Calculated properties

According to CAM-B3LYP, a neutral missing Ca atom in Ca2InO6Os (#14) (40-atom cell) (remark: not the ground state) has a calculated ε(lowest unoccupied) − ε(highest occupied) of 3.224 eV, a net spin magnetic moment per cell of 10 Bohr magnetons and a largest on-site spin moment of 1.661 Bohr magnetons. At the r2SCAN+D3(BJ) level, As substituting for Se (3-fold site) in Sr2GeSe4 (Ama2) (1 in 16) shows a calculated ε(lowest unoccupied) − ε(highest occupied) of 0.675 eV. According to PBE0, a neutral N interstitial in In3N2P (#1) (24-atom cell) (remark: doubtful: the moment doesn't fit the electron count, so bands are partly filled on this k-mesh) has a calculated ε(lowest unoccupied) − ε(highest occupied) of 0.000 eV, a net spin magnetic moment per cell of 1.25 Bohr magnetons and a largest on-site spin moment of 0.300 Bohr magnetons. At the HSE06 hybrid DFT level, Sn substituting for Mn in CaF5Mn (#15) (1 in 4) (remark: not the ground state) shows a calculated ε(lowest unoccupied) − ε(highest occupied) of 0.000 eV, a net spin magnetic moment per cell of 13 Bohr magnetons and a largest on-site spin moment of 3.906 Bohr magnetons.